DFT results

RPBE//r2SCAN+rVV10 predicts that the reaction O-TaCl4* + AlEt3 → O-TaEtCl3* + AlEt2Cl (ligand swap with a co-reactant; following O-H* + TaCl5 → O-TaCl4* + HCl; the grafted Ta is bonded to one O and one OH of the surface) on hydroxylated α-cristobalite SiO₂(101) with 4.9 single silanols per nm² (1.63 nm² simulation cell) (remark: not checked against measurements) has an E_ads of the unreacted molecule (negative = bound) of 0.12 eV, a reaction energy after desorption of the gaseous product, relative to the separated reactants of -0.62 eV, a ΔE_rxn from the separated reactants to the separated products, at the most favourable site found of -0.44 eV, a product-complex energy relative to the separated reactants (products adsorbed, not yet desorbed) of -0.46 eV and an energy needed to release the adsorbed product into the gas phase of -0.15 eV.